Calculated properties

formula & space group & case & theory & result \\
\hline
monoclinic Pb$_5$HgSe$_6$ & C2/m & +0.75% biaxial strain in the (001) plane & HSE06 & lattice constant a 7.548 Å; lattice constant b 12.96 Å; lattice constant c 7.488 Å; density 8.261 g/cm³; mean distance to the nearest neighbour 2.959 Å; shortest distance from Pb to its first shell of neighbours 2.986 Å \\
monoclinic WTiV$_2$O$_8$ & Cm & - & r2SCAN & lattice constant a 12.28 Å; lattice constant b 3.860 Å; lattice constant c 6.436 Å; density 5.244 g/cm³; mean distance to the nearest neighbour 1.865 Å; β of the conventional cell 106.7 ° \\
monoclinic AgCd$_2$AlSe$_4$ & Cm & +3% uniaxial strain along [100] & HSE06 & lattice constant a 15.93 Å; lattice constant b 4.153 Å; lattice constant c 7.443 Å; density 5.148 g/cm³; mean distance to the nearest neighbour 2.507 Å; shortest distance from Cd to its first shell of neighbours 2.580 Å \\
triclinic La$_{18}$Ir$_3$CoNi$_2$ & P$\bar{1}$ & - & r2SCAN & lattice constant a 7.780 Å; lattice constant b 10.41 Å; lattice constant c 11.98 Å; density 6.511 g/cm³; mean distance to the nearest neighbour 2.823 Å; shortest distance from Ni to its first shell of neighbours 2.833 Å \\